Simulation summary

TaNbW2S8 (Pmm2); r2SCAN+rVV10; unsigned quadrupole coupling constant (QCC) of Nb: 44.6 MHz; position of the highest-frequency peak in the niobium NQR spectrum: 7.43 MHz
ZrRh$_{4}$Sn$_{3}$ (No. 139); r2SCAN; volume: 17 Å³/atom
beta-aluminium hydride; r2SCAN; Al 3p PDOS per atom integrated over occupied states: 1.6; barycentre of the filled part of the Al 3p band referenced to the valence band edge E$_{v}$: -3.68 eV; H 1s PDOS per atom integrated over occupied states: 1.2; barycentre of the filled part of the H 1s band referenced to the valence band edge E$_{v}$: -3.26 eV
La$_{2}$Si$_{4}$CN$_{6}$ (No. 62); HSE06; calculated minimum direct band gap: 3.37 eV; calculated fundamental gap including spin–orbit effects: 3.37 eV
ScZrAg (No. 12); r2SCAN; Bader volume averaged over Sc sites: 12.9 Å³; Bader volume averaged over Zr sites: 25.3 Å³; Bader volume averaged over Ag sites: 25.3 Å³
K$_{2}$Bi$_{2}$SnSe$_{6}$ (No. 162); r2SCAN+rVV10 shifted to the HSE06 gap; ordinary index n$_{o}$ at 589 nm (E ⊥ c): 3.65; refractive index n$_{c}$ at 589 nm: 2.92
Ba2PrRuO6 (C2/m); r2SCAN; Ba 5p PDOS per atom integrated over occupied states: 5.9; barycentre of the filled part of the Ba 5p band referenced to the valence band edge E$_{v}$: -11.54 eV; Pr 5d PDOS per atom integrated over occupied states: 1.5; barycentre of the filled part of the Pr 5d band referenced to the valence band edge E$_{v}$: -3.05 eV; Ru 4d PDOS per atom integrated over occupied states: 5.5; barycentre of the filled part of the Ru 4d band referenced to the valence band edge E$_{v}$: -4.08 eV
KInCl2 (P4/mmm); HSE06; calculated bandgap energy: 2.2 eV
YPSe$_{4}$ (No. 2); GW (G0W0 from r2SCAN); calculated bandgap energy: 2.5 eV
CaRhPdGe$_{2}$ (No. 119); r2SCAN; Bader volume averaged over Ca sites: 13.6 Å³; Bader volume averaged over Rh sites: 20.1 Å³; Bader volume averaged over Pd sites: 19.6 Å³; Bader volume averaged over Ge sites: 18.8 Å³
K$_{3}$Sc(PO$_{4}$)$_{2}$ (No. 147); r2SCAN; B$_{0}$: 66 GPa
Nb$_{3}$Ru$_{2}$Au (No. 123); r2SCAN; density of states at the Fermi energy: 0.77 per eV per atom
AuSn$_{2}$ (No. 58); r2SCAN (remark: metallic, and in good metals electrons carry most of the heat); electronic thermal conductivity at room temperature from the Wiedemann–Franz law (PBEsol): 46 W/m·K; bulk/shear modulus ratio: 3.94; v$_{l}$: 3.13 km/s; transverse acoustic velocity: 1.36 km/s; Debye-averaged speed of sound: 1.54 km/s; T$_{Debye}$: 156 K; κ$_{ph}$,min: 0.38 W/m·K
CsCaAsO$_{4}$ (No. 11); r2SCAN; calculated bandgap energy: 4.7 eV
Fr$_{3}$Ca$_{2}$I$_{2}$Br$_{5}$ (No. 139); r2SCAN+rVV10; formation enthalpy: -2.1 eV atom⁻¹
Ba$_{2}$V$_{5}$O$_{9}$ (No. 123); r2SCAN+U; formation enthalpy: -2.5 eV atom⁻¹